Sr2Pd5P2 in #123, strontium-site lanthanum (La_Sr) (16-fold site), 1 in 8; HSE06; substitution energy: -1.2 eV
L10 VRh (110), 9.5 Å film; BEEF-vdW (remark: doubtful: it includes the strain energy of another functional's geometry); surface energy: 2.5 J/m2
Ca3ZnAl3Ge2 (10-10) in #189, 18.1 Å film; HISS; work function: 2.9 eV
Fr2Pd3Te4 (110) in #69, 6.0 Å film; MS0 (remark: doubtful: the gap is so narrow that the bands may be crossed or inverted); computed band gap: 0.1 eV
CoCu2 in #10; SevenNet-0 (machine-learned potential); shear modulus (Hill average): 44.03 GPa; Young's modulus (Hill average): 120.9 GPa; Poisson's ratio (Hill average): 0.373; longitudinal speed of sound in a polycrystal: 4.932 km/s; transverse speed of sound in a polycrystal: 2.222 km/s; elastic Debye temperature: 330.1 K
Fe3Ir8, (100) surface slab, about 8 Å thick ({510} on the underlying cubic axes), with Rh for the outermost Ir; r²SCAN; density of states within about 0.2 eV of the Fermi level: 0.899 states/eV per atom; spin polarisation near the Fermi level: 3.58 %; largest spin moment on one atom: 3.365 μB
Zr2FeNi9 in #123, neutral iron monovacancy (V_Fe), 48-atom cell, from the pure elements; r²SCAN; formation energy: 1.9 eV
Pd7Au3Zn2 in #69, zinc-site mercury (Hg_Zn), 1 in 6; LDA; density of states within about 0.4 eV of the Fermi level: 0.741 states/eV per atom
selenium (111) in #221, 12.9 Å film; HSE06; work function: 5.2 eV [expt.: Se (phase not stated): work function 5.9 eV (clean surface in vacuum)]
ZnGaNO in Pmc21; SevenNet-l3i5 (machine-learned potential); shear modulus (Hill average): 63.58 GPa; Young's modulus (Hill average): 166.9 GPa; Poisson's ratio (Hill average): 0.312; longitudinal speed of sound in a polycrystal: 6.423 km/s; transverse speed of sound in a polycrystal: 3.356 km/s; elastic Debye temperature: 486.3 K
Ag2ZnSnS4 in I-42m; rMS-RPBEl; computed widest gap near the Fermi level: 0.551 eV; computed gap between filled and empty levels: 0.551 eV
Co2Pd6Ni (001) in #69, 11.4 Å film; PBEsol; magnetic moment: 0.8 μB/atom